Calculated properties

At the r2SCAN level, a neutral C interstitial in TiV3O6 (R3m) (30-atom cell) (remark: doubtful) shows a largest local spin magnetic moment μ_spin of 1.601 Bohr magnetons.
According to r²SCAN+D3(BJ), the Sc_Ta defect in cubic double perovskite Sr₂AlTaO₆ (1-in-4 replacement) has a largest local spin magnetic moment μ_spin of 0.181 Bohr magnetons.
According to HSE06, a two-dimensional structure of As2 F12 Mn1 (P1̄, no. 2) (1 layer thick) has a largest local spin magnetic moment μ_spin of 4.481 Bohr magnetons.
At the PBEsol level, the K1 Se2 V1(112̄0) surface (P6₃/mmc, no. 194) (d_slab = 3.5 Å) shows a largest local spin magnetic moment μ_spin of 1.745 Bohr magnetons.
At the rVV10+U level, Co1 F6 Mg1 Na2 (R3, no. 146) shows a largest local spin magnetic moment μ_spin of 2.839 Bohr magnetons.
At the r2SCAN level, the F6 K1 Os1(112̄0) surface (R3̄, no. 148) (d_slab = 11.3 Å) shows a largest local spin magnetic moment μ_spin of 2.286 Bohr magnetons.
At the r2SCAN level, the (11-20) surface of wurtzite MnTe (P63mc) (4.4 Å film) (remark: not the ground state) shows a largest local spin magnetic moment μ_spin of 4.479 Bohr magnetons.
According to r2SCAN, the Pt_Ag defect (4-fold site) in Ag2 S3 Si1 (P2₁/c, no. 14) (doped with 12.5% platinum) (remark: doubtful: this method may have relaxed the cell to another structure than the given one) has a largest local spin magnetic moment μ_spin of 0.364 Bohr magnetons.
According to HSE06+D3(BJ), S8 Ta2 V1 W1 (P3m1, no. 156) has a largest local spin magnetic moment μ_spin of 1.136 Bohr magnetons.
According to LMBJ, the Pb_Al defect in Al1 Be1 Ga1 Se4 (I4̄, no. 82) (1-in-8 replacement) has a largest local spin magnetic moment μ_spin of 0.156 Bohr magnetons.
At the PBEsol level, CsGdSe2 (R-3m) shows a largest local spin magnetic moment μ_spin of 6.939 Bohr magnetons.
At the r²SCAN0 level, Cu1 F8 Mg1 Sr1 (Cm, no. 8) shows a largest local spin magnetic moment μ_spin of 1.088 Bohr magnetons and a median of the optical transition energies of 4.027 eV.